According to r2SCAN-D4//PBE0-D3(BJ), the gas-phase reaction cyclo[C(O)CH2CHCHCHCHCHCH] → cyclo[C(O)CHCHCHCHCHCHCH] + H (remark: a species has a lower, rearranged form) has a ΔH$_{r}$(T = 298 K) of 334.9 kJ mol⁻¹.
At the PBE0-D3(BJ) level, the gas-phase reaction Y(OiPr)3 → Y(OH)(OiPr)2 + propene (remark: not checked against measurements) shows a 298 K reaction enthalpy of 72.8 kJ mol⁻¹ and a reaction entropy ΔS$_{r}$ (298 K, 1 bar) of 171 J/(mol K).
According to CCSD(T)//PBE0-D3(BJ), the gas-phase reaction MoO2Br → MoOBr + O (remark: not checked against measurements) has a ΔH$_{r}$(T = 298 K) of 604.7 kJ mol⁻¹.
According to PW6B95-D3(BJ)//ωB97X-D3(BJ), the protolytic elimination of H$_{2}$ from RhH(CO)$_{4}$ + N$_{2}$H$_{4}$ to form Rh(NH$_{2}$NH)(CO)$_{4}$ in the gas phase (remark: the same calculation in ωB97M-V missed its lab check on transition metals' reaction enthalpies; a species has a lower, rearranged form) has a ΔH$_{r}$(T = 298 K) of 93.0 kJ mol⁻¹.
According to PBE0-D3(BJ)//ωB97X-D3(BJ), the gas-phase reaction Si(CH3)3(NHSi(CH3)3) + Si(NH2)4 → Si(CH3)3(NHSi(NH2)3) + Si(CH3)3(NH2) (second reactant: a molecular model of an amino group; surface modeled: silicon nitride) (remark: not checked against measurements) has a ΔH$_{r}$(T = 298 K) of 1.3 kJ mol⁻¹.
According to optB88-vdW//PBE0-D3(BJ), the gas-phase reaction CH3N(CH3)CH2CH2NCH2 → CH3N(CH2)CH3 + CH2NCH2 (remark: not checked against measurements) has a ΔH$_{r}$(T = 298 K) of 254.7 kJ mol⁻¹.
According to r2SCAN-D4//ωB97X-D3(BJ), the gas-phase reaction HfCl4 + Si(OH)(OSiH3)3 → Hf(OSi(OSiH3)3)Cl3 + HCl (second reactant: a molecular model of a lone silanol; surface modeled: silica) (remark: not checked against measurements) has a ΔH$_{r}$(T = 298 K) of -8.9 kJ mol⁻¹.
According to PBE0-D3(BJ), the gas-phase reaction BiH2Cl → BiH + HCl (remark: not checked against measurements; spin-orbit coupling is treated only roughly) has a 298 K reaction enthalpy of 76.7 kJ mol⁻¹ and a reaction entropy ΔS$_{r}$ (298 K, 1 bar) of 113 J/(mol K).
According to PBE0-D3(BJ), the gas-phase reaction La(NEt2)3 + H2O → La(NEt2)2(OH) + HNEt2 (remark: not checked against measurements) has a 298 K reaction enthalpy of -67.5 kJ mol⁻¹ and a reaction entropy ΔS$_{r}$ (298 K, 1 bar) of 50 J/(mol K).
According to CCSD(T)//ωB97X-D3(BJ), the gas-phase reaction MoOF4 + Si(OH)3(Si(OH)3) → MoO(Si(OH)3)F3 + SiF(OH)3 (second reactant: a molecular model of an oxygen vacancy, which is an Si-Si bond; surface modeled: silica) (remark: not checked against measurements) has a ΔH$_{r}$(T = 298 K) of -97.8 kJ mol⁻¹.
According to r2SCAN-D4//PBE0-D3(BJ), the gas-phase reaction Ti(OiPr)4 + H2S → Ti(OiPr)3(SH) + iPrOH (remark: not checked against measurements) has a 298 K reaction enthalpy of 32.7 kJ mol⁻¹.
At the RPBE//PBE0-D3(BJ) level, the gas-phase reaction Ru(acac)2(CO)2 → Ru(acac)(CO)2 + acac (acac: acetylacetonate) (remark: not checked against measurements) shows a ΔH$_{r}$(T = 298 K) of 241.5 kJ mol⁻¹.
At the ωB97M-V//PBE0-D3(BJ) level, the gas-phase reaction SnCl3(OtBu) → SnCl3(OH) + Me2C=CH2 (remark: not checked against measurements) shows a 298 K reaction enthalpy of 68.2 kJ mol⁻¹, a reaction free energy at 298 K and 1 bar of 9 kJ mol⁻¹, a reaction free energy at 500 K and 1 bar of -32 kJ mol⁻¹ and a reaction free energy at 700 K and 1 bar of -73 kJ mol⁻¹.
At the PBE0-D3(BJ)//ωB97X-D3(BJ) level, gas-phase ligand exchange between MoBr$_{4}$ and Si$_{2}$H$_{6}$ to form MoHBr$_{3}$ and SiH$_{3}$SiH$_{2}$Br (remark: not checked against measurements) shows a ΔH$_{r}$(T = 298 K) of 35.1 kJ mol⁻¹.
According to ωB97M(2)//PBE0-D3(BJ), the gas-phase reaction CH2CHNH2 → CH2CHNH + H has a ΔH$_{r}$(T = 298 K) of 373.0 kJ mol⁻¹.
At the ωB97M(2)//PBE0-D3(BJ) level, the gas-phase reaction SiMe2(OMe)2 + NH3 → SiMe(NH2)(OMe)2 + CH4 shows a 298 K reaction enthalpy of -65.8 kJ mol⁻¹.
At the PBE0-D3(BJ) level, the gas-phase reaction Mo(OEt)5 → MoH(OEt)4 + MeCHO (remark: not checked against measurements) shows a 298 K reaction enthalpy of 175.5 kJ mol⁻¹ and a reaction entropy ΔS$_{r}$ (298 K, 1 bar) of 185 J/(mol K).
According to optB88-vdW//PBE0-D3(BJ), the gas-phase reaction Ru(dmpd)2 → Ru(dmpd) + dmpd (dmpd: 2,4-dimethylpentadienyl) (remark: not checked against measurements) has a ΔH$_{r}$(T = 298 K) of 434.6 kJ mol⁻¹.
At the r2SCAN+rVV10//PBE0-D3(BJ) level, the gas-phase reaction SiCl3OC(CH3)(CHC(CH3)(O)) → CH3CCC(CH3)O + SiCl3OH (remark: not checked against measurements) shows a ΔH$_{r}$(T = 298 K) of 160.8 kJ mol⁻¹.
At the ωB97M-V//PBE0-D3(BJ) level, the gas-phase reaction Li(NEt2) → LiH + EtN=CHMe (remark: not checked against measurements) shows a 298 K reaction enthalpy of 133.7 kJ mol⁻¹, a reaction free energy at 298 K and 1 bar of 90 kJ mol⁻¹, a reaction free energy at 500 K and 1 bar of 59 kJ mol⁻¹ and a reaction free energy at 700 K and 1 bar of 27 kJ mol⁻¹.
According to ωB97M-V//PBE0-D3(BJ), the gas-phase reaction CH3C(CH3)2CH3 → CH3C(CH2)(CH3)CH3 + H (remark: not checked against measurements) has a ΔH$_{r}$(T = 298 K) of 429.0 kJ mol⁻¹.
According to CCSD(T)//ωB97X-D3(BJ), AlCl₃ + CH₃CH(CH₃)OH → Al(CH₃CH(CH₃)O)Cl₂ + HCl (protonolysis, gas phase) has a ΔH$_{r}$(T = 298 K) of 11.4 kJ mol⁻¹.
At the r2SCAN-D4//ωB97X-D3(BJ) level, the gas-phase reaction HN(CH3)2 + cyclo[CH2SiH2CH2SiH2] → CH3N(CH3)SiH2CH2SiH2CH3 (second reactant: a molecular model of a carbosilane ring of two Si; surface modeled: a low-k organosilicate) (remark: not checked against measurements) shows a ΔH$_{r}$(T = 298 K) of -134.9 kJ mol⁻¹.
According to CCSD(T)//PBE0-D3(BJ), the gas-phase reaction Ti(NMe2)3(OEt) → Ti(NMe2)3(OH) + C2H4 (remark: not checked against measurements) has a 298 K reaction enthalpy of 63.8 kJ mol⁻¹.
At the CCSD(T)//PBE0-D3(BJ) level, the gas-phase reaction NbBr4 → NbBr3 + Br (remark: not checked against measurements) shows a ΔH$_{r}$(T = 298 K) of 336.5 kJ mol⁻¹.
At the PBE0-D3(BJ)//ωB97X-D3(BJ) level, the gas-phase abstraction Pt(CH3)2(cod) + OH → Pt(cyclo[CH2CH2CHCHCH2CHCHCH])(CH3)2 + H2O (cod: 1,5-cyclooctadiene) (remark: the same calculation in ωB97M-V missed its lab check on transition metals' reaction enthalpies) shows a ΔH$_{r}$(T = 298 K) of -119.7 kJ mol⁻¹.
According to ωB97M-V//ωB97X-D3(BJ), gas-phase ligand exchange between MoOCl$_{3}$ and AlH$_{3}$ to form MoH(O)Cl$_{2}$ and AlH$_{2}$Cl (remark: not checked against measurements) has a ΔH$_{r}$(T = 298 K) of -82.2 kJ mol⁻¹, a Gibbs free energy of the products relative to the reactants at 100 °C and 1 bar of -87.2 kJ mol⁻¹, a Gibbs free energy of the products relative to the reactants at 200 °C and 1 bar of -89.0 kJ mol⁻¹, a Gibbs free energy of the products relative to the reactants at 300 °C and 1 bar of -90.9 kJ mol⁻¹ and a Gibbs free energy of the products relative to the reactants at 400 °C and 1 bar of -92.8 kJ mol⁻¹.
According to ωB97M(2)//PBE0-D3(BJ), the gas-phase reaction ZnCl(OEt) → ZnHCl + MeCHO (remark: not checked against measurements) has a 298 K reaction enthalpy of 81.5 kJ mol⁻¹.
At the r2SCAN-D4//ωB97X-D3(BJ) level, gas-phase ligand exchange between Pt(CH$_{3}$)$_{2}$(CO)$_{2}$ and Zn(C$_{2}$H$_{5}$)$_{2}$ to form Pt(C$_{2}$H$_{5}$)(CH$_{3}$)(CO)$_{2}$ and Zn(C$_{2}$H$_{5}$)(CH$_{3}$) (remark: not checked against measurements) shows a ΔH$_{r}$(T = 298 K) of -11.4 kJ mol⁻¹.
At the CCSD(T)//PBE0-D3(BJ) level, the gas-phase reaction HCOOH → HCO + OH (remark: not checked against measurements) shows a ΔH$_{r}$(T = 298 K) of 451.1 kJ mol⁻¹.
At the r2SCAN-D4//PBE0-D3(BJ) level, the gas-phase reaction AlH(CH3)I → AlI + CH4 (remark: not checked against measurements) shows a ΔH$_{r}$(T = 298 K) of 74.0 kJ mol⁻¹.
At the RPBE//PBE0-D3(BJ) level, the gas-phase reaction CH2CHNCH2 → CH2NH + C2H2 (remark: not checked against measurements) shows a ΔH$_{r}$(T = 298 K) of 150.8 kJ mol⁻¹.